PBEsol gives W2Co6AlCu3 (I4mm) a ΔHf of 0.04 eV/atom. r²SCAN predicts that BaLaNiO₄ (I4mm, no. 107) has a ΔHf of -2.56 eV/atom. HSE06 gives Al₂CO (P-4m2, no. 115) (remark: doubtful: it includes the strain energy of another functional's geometry) a ΔHf of -1.35 eV/atom. LDA gives GeP₃Ta₄ (C2, no. 5) (remark: doubtful: it includes the strain energy of another functional's geometry) a ΔHf of -0.77 eV/atom. LAK gives Cd₂SSe₃Sn₂ (R3m, no. 160) (remark: doubtful: it includes the strain energy of another functional's geometry) a ΔHf of -0.48 eV/atom. BLYP gives GaO₆Y₃ (R3, no. 146) (remark: doubtful: it includes the strain energy of another functional's geometry) a ΔHf of -3.18 eV/atom. r²SCAN predicts that Sc2TaTi3Fe6 (I4mm) has a ΔHf of -0.11 eV/atom. r2SCAN+SOC predicts that Ca₄HIP₂ (R-3m, no. 166) has a ΔHf of -1.33 eV/atom. BEEF-vdW gives F₆Fr₃Lu (I4/m, no. 87) a ΔHf of -3.40 eV/atom. HSE06 gives Ba₂La₂O₂Se₃ (C2/m, no. 12) a ΔHf of -2.68 eV/atom. PBEsol predicts that Ba₃Fe₂O₉Pb (P-3m1, no. 164) (remark: not the ground state) has a ΔHf of -1.91 eV/atom. LDA predicts that MoRh₂ (Cmcm, no. 63) has a ΔHf of -0.28 eV/atom. PBEsol+D3(BJ) predicts that Al₄GaP₅ (I-4, no. 82) (remark: doubtful: it includes the strain energy of another functional's geometry) has a ΔHf of -0.48 eV/atom. optB86b-vdW predicts that Ru2Si (P-62m) (remark: doubtful: it includes the strain energy of another functional's geometry) has a ΔHf of -0.27 eV/atom. AM05 predicts that Au₄CuGa₂Y (P4/mmm, no. 123) (remark: doubtful: it includes the strain energy of another functional's geometry) has a ΔHf of -0.36 eV/atom. r2SCAN-L gives TiRh5 (Cmmm) a ΔHf of -0.40 eV/atom.